an isolated pair of neutral He and Lu atoms, lowest electronic state found, relative to the separate atoms / scalar-relativistic Hartree-Fock (remark: not checked against measurements) / interaction energy at a separation of 0.1 Å: 8861.0 eV / interaction energy at a separation of 0.125 Å: 6073.5 eV / interaction energy at a separation of 0.15 Å: 4361.1 eV / interaction energy at a separation of 0.2 Å: 2429.5 eV / interaction energy at a separation of 0.25 Å: 1465.9 eV / interaction energy at a separation of 0.3 Å: 948.6 eV
the gas-phase dissociative electron attachment e⁻ + ZrF2(NH2) → ZrF(NH2)⁻ + F / PBE0-D3(BJ)//ωB97X-D3(BJ) (remark: not checked against measurements) / thermodynamic energy threshold E_thr at 0 K: 6.22 eV
otherwise H-covered 4H-SiC(0001) with bilayer steps, reaction PH3(g) → PH2* + H* (dissociative adsorption; PH2 goes to the Si atom and H to the C atom) at an atom of a step's edge and a top atom bonded to it (bare C and bare Si), 2.62 nm² cell / r2SCAN+rVV10 / transition-state interatomic distance of the P–Si bond made in the reaction: 2.31 angstrom / transition-state interatomic distance of the H–C bond made in the reaction: 1.81 angstrom / d(P–H) at the TS (bond cleaved): 1.57 angstrom / lower limit of the transition-state imaginary frequency: 1050 1/cm
Rh(EtCp)(cod) adsorbed on Rh(211), cod: 1,5-cyclooctadiene / detailed balance with unit sticking on r2SCAN+rVV10//rev-vdW-DF2 (remark: the same calculation in rev-vdW-DF2 missed its lab check on binding energies; some starts fell apart, so it may be short-lived; the slab's lower magnetic state isn't used) / log10(kd/s⁻¹) for desorption at 200 °C: -23.3 / log10(kd/s⁻¹) for desorption at 300 °C: -15.9 / log10(kd/s⁻¹) for desorption at 400 °C: -10.8